First-principles data

Ge2SiSn (P6_3mc, No. 186) ((0001)-plane biaxial strain: -1.6%) was studied in DFT-PBEsol, where its lattice constant a equals 4.057 Å, its lattice constant c equals 13.65 Å, its density equals 4.986 g/cm³, its mean distance to the nearest neighbour equals 2.463 Å, its shortest distance from Ge to its first shell of neighbours equals 2.420 Å and its longest distance from Ge to its first shell of neighbours equals 2.630 Å.
CsCl-type InRh was studied in DFT-PBE, where its density of states within about 0.2 eV of the Fermi level equals 0.589 states/eV per atom and its mean Fermi velocity equals 3.942 10⁵ m/s.
Experiment gives WO3 (monoclinic, P21/c) a band gap of 2.8 eV. WO3 (tungstic oxide) (Cmcm, No. 63) was studied in r2SCAN+rVV10, where its theoretical band gap equals 1.0 eV.
AlBaSi (P-6m2, No. 187) ((0001)-plane biaxial strain: -1%) was studied in DFT (r2SCAN), where its lattice constant a equals 4.259 Å, its lattice constant c equals 5.238 Å, its density equals 3.883 g/cm³, its mean distance to the nearest neighbour equals 2.837 Å, its shortest distance from Al to its first shell of neighbours equals 2.459 Å and its longest distance from Al to its first shell of neighbours equals 2.459 Å.